[SevenNet-0 (machine-learned potential)] Ga2MnRh3 (P-3m1), (11-20)-oriented surface, 6.3 Å thick film: E_surf = 1.6 J m-2
[PBEsol] AlHO5Te (C2/c): compression modulus = 65 GPa
[HSE06] N5ScZr4 (I4/m), (110)-oriented surface, 5.1 Å thick film (remark: doubtful: it includes the strain energy of another functional's geometry): E_surf = 2.3 J m-2
[HSE06] In5GaP6 (Cm), neutral P vacancy (site 4 of 6), 36-atom cell: computed largest Eg near the Fermi energy = 1.107 eV, computed HOMO-LUMO gap = 0.000 eV
[r²SCAN] Ti2Ni2Ga (P4/mbm), neutral Ni vacancy, 30-atom cell, from the pure elements: E_form = 1.0 eV
[r2SCAN+SOC] GaScY (Pnma), (100)-oriented surface, 7.6 Å thick film: EA = 3.8 eV
[HSE06+D3] Br2HfS2 (C2/m), 2D sheet, 1 monolayer: EA = 4.0 eV
[OFR2] In3Sc2Sr (P4/mmm), Sc_In (q = 0) (13-fold site), supercell size: 24 atoms: density of states N(E) averaged over approximately EF ± 0.4 eV = 0.872 states/eV per atom
[PBEsol] AlCoPu (P-62m), Sc_Pu, 1 out of 9 (remark: doubtful): density of states N(E) averaged over approximately EF ± 0.4 eV = 1.940 states/eV per atom, spin polarization near the Fermi level = 62.47 %, total spin magnetic moment of the cell = 35.21 μ_B, largest on-site spin moment = 4.455 μ_B
[WC] AlIn8As9 (Cm), middle pair (remark: doubtful: it includes the strain energy of another functional's geometry): pair binding energy (negative = bound) = -0.051 eV
[r²SCAN] La3IrPt2 (C2/m), (100) surface, 13.7 Å film: work function φ = 3.1 eV
[r²SCAN] AlAuHf (P63/mmc), (11-20)-oriented surface, 4.4 Å thick film: E_surf = 1.6 J m-2